With PBEsol, we obtain for YAlN2 in P2/m (on the lattice of ScAlN2) a mean distance to the nearest neighbour of 2.071 Å and a mean distance from the Y site to its 6 nearest neighbours of 2.224 Å.
Calculations on tetragonal CoCd₄ in I4/m (+1.5% (001) biaxial strain) with r2SCAN (remark: doubtful: this method may have relaxed the cell to another structure than the given one) yield a volume of 19.3 Å³/atom.
With PBEsol, we obtain for trigonal Hg₄Zn₂Se₅Te in P3m1 a bulk modulus of 51 GPa.
Calculations on tetragonal CdCuAgSiSe₄ in I4̄ (uniaxial [110] strain of +3.6%) with HSE06 yield a lowest optical phonon at the zone centre (negative if imaginary) of 37.91 cm⁻¹.
With r2SCAN, we obtain for hexagonal ordered Ti₀.₇₅Zr₀.₂₅ in P6̄m2 (with the lattice vectors of Sc₃Zr) a density of states within about 0.2 eV of the Fermi level of 1.329 states/eV per atom, a mean Fermi velocity of 2.217 10⁵ m/s, a Drude plasma energy (mean over directions) of 2.841 eV, a Drude plasma energy (in the basal plane) of 3.096 eV, a Drude plasma energy (along c) of 2.248 eV and a resistivity times mean free path, ρλ (mean over directions) of 17.01 10⁻¹⁶ Ω m².
Calculations on YInTe2 in Amm2 with PET-MAD-S 1.6 (machine-learned potential) (remark: without LO-TO splitting) yield a highest zone-center phonon frequency of 168 cm-1.
Calculations on cubic ordered Sc₀.₇₅Al₀.₂₅N in Pm3̄m (at 20 GPa) with PBEsol yield a volume of 9.8 Å³/atom.
Calculations on orthorhombic PtV₅ in Cmmm (with the lattice vectors of Ta₅Pt) with r2SCAN (remark: doubtful) yield a net magnetic moment of 0.11 μB/atom.